DFT results

At the r2SCAN on r2SCAN+rVV10 geometries level, a surface Mo atom (bonded to H and 10 Mo, and to C of the adsorbate; level with the adsorbate-free surface's top heavy atom) beside reacted AlEt3 (split into C4H10Al (on Mo) and C2H5 (on Mo)) on clean Mo(110) (0.89 nm⁻² coverage) (remark: other products may be lower) shows an initial-state Bader charge of Mo (no core hole) of 0.11 e and a QTAIM charge of Mo in the presence of the core hole, including the hole's charge of -0.33 e.